DFT results

When the (110) surface of Ti6PtSb (Pm-3) is calculated with PBEsol, the work function is 3.38 eV.
We ran RPBE on the (-121) surface of Pd7Au4Cd (P-1) and found that its work function is 4.95 eV.
When the (301) face of tetragonal Nb5Ga3 (I4/mcm, No. 140) is calculated with r2SCAN, the work function is 4.13 eV.
We ran r2SCAN on the (01-15) face of rhombohedral Sc3MgAg4 (R-3m, No. 166) and found that its work function is 3.41 eV.
We ran r2SCAN on the (100) surface of LaPdGa (Pnma) and found that its work function is 2.45 eV.
We ran r2SCAN on the (321) face of beta-tin Ge (I4_1/amd, No. 141) and found that its work function is 4.60 eV. In the lab, Ge (Fd-3m) shows a work function of 4.4 eV (300 K).
When the (10-14) face of hexagonal MgNi3Si2 (P6_3/mmc, No. 194) (ISPIN = 1) is calculated with r2SCAN, the work function is 4.47 eV.
We ran r2SCAN on the (110) surface of Nb4WSi3 (I4/mcm) and found that its work function is 4.52 eV.
When the (111) face of antiperovskite La3InN is calculated with r2SCAN+rVV10, the work function is 3.29 eV.
When the (10-12) face of hexagonal Zr5Pt3 (P6_3/mcm, No. 193) is calculated with r2SCAN, the work function is 3.89 eV.
We ran r2SCAN on the (10-10) face of hexagonal Lu2CoAl3 (P6_3/mmc, No. 194) and found that its work function is 3.40 eV.
When the (11-22) face of trigonal Nb2W3Mo4 (P-3m1, No. 164) is calculated with r2SCAN, the work function is 3.89 eV.
We ran r2SCAN on the (10-13) face of hexagonal ScNbN2 (P6_3/mmc, No. 194) and found that its work function is 2.93 eV.
When the (112) face of orthorhombic LiRu3Al4 (Pmmm, No. 47) is calculated with LDA, the work function is 4.56 eV.
We ran PBEsol on the (131) face of orthorhombic La2Pd4Al3 (Cmce, No. 64) and found that its work function is 3.81 eV.
We ran r2SCAN on the (331) surface of ZrTaTc2 (Fm-3m) and found that its work function is 4.00 eV.
When the (201) surface of Sc4BS3 (Cmmm) is calculated with r2SCAN+rVV10, the work function is 3.34 eV.
When the (201) face of tetragonal Hf2TiSi2 (P4/mbm, No. 127) is calculated with r2SCAN, the work function is 4.25 eV.
When the (120) surface of K3W2N5 (I41) is calculated with r2SCAN, the work function is 3.75 eV.
When the (001) face of orthorhombic NiGe (ISPIN = 1) is calculated with r2SCAN, the work function is 4.56 eV.
We ran r2SCAN+rVV10 on the (100) surface of rock-salt LaTe (Fm-3m) and found that its work function is 2.86 eV.
We ran r2SCAN on the (530) face of orthorhombic PdAg2S (Cmcm, No. 63) and found that its work function is 4.37 eV.
We ran PBEsol on the (0001) face of rhombohedral Hf2AsTe2 (R-3m, No. 166) and found that its work function is 4.80 eV.
When the (101) face of monoclinic Y3NiPt (P2_1/m, No. 11) (ISPIN = 1) is calculated with r2SCAN, the work function is 2.68 eV.
We ran r2SCAN on the (131) face of orthorhombic LaPdCd2 (Cmcm, No. 63) and found that its work function is 3.37 eV.
We ran r2SCAN+rVV10 on the (110) face of orthorhombic Ni8GaAs2 (Immm, No. 71) (ISPIN = 1) and found that its work function is 4.56 eV.
We ran PBEsol on the (210) surface of Ni2TiSn (Fm-3m) (no spin) and found that its work function is 4.33 eV.
When the (01-12) surface of Ti11HgB24 (R-3m) is calculated with r2SCAN, the work function is 3.99 eV.
We ran r2SCAN on the (010) face of orthorhombic ScRh4Si2 (Pnma, No. 62) and found that its work function is 4.46 eV.
We ran r2SCAN on the (112) face of tetragonal Mn3Fe3Ga2 (P-4m2, No. 115) and found that its work function is 4.66 eV.
When the (11-20) face of hexagonal SrLaNi8B2 (P6/mmm, No. 191) (ISPIN = 1) is calculated with PBEsol, the work function is 3.71 eV.
We ran r2SCAN on the (102) face of tetragonal Cu3AsTe4 (I-42m, No. 121) and found that its work function is 5.13 eV.